DFT results

PBEsol gives trigonal F6InSbV in #143 a highest spin moment of any atom of 2.252 μ_B.
r2SCAN gives spinel zinc gallium oxide (+3% strain along the [110] axis, no transverse cell relaxation) an E_strained − E_unstrained of 9.245 meV/atom and a tension-positive uniaxial stress of 9.335 GPa.
PBEsol gives tetragonal GeSiTi2Y2 in #99 an elastic constant C33 of 162.3 GPa, an elastic constant C44 of 54.05 GPa, an unscreened plasma energy averaged over polarisation directions of 2.439 eV, a basal-plane Drude plasma energy ħω_p of 2.713 eV, a c-axis unscreened plasma energy of 1.769 eV and an orientationally averaged ρλ figure of merit of 18.84 10⁻¹⁶ Ω m².
rev-vdW-DF2 gives monoclinic scandium sesquitelluride in #11 (remark: doubtful: the gap is so narrow that the bands may be inverted) a conduction-band effective mass of 0.62 m0.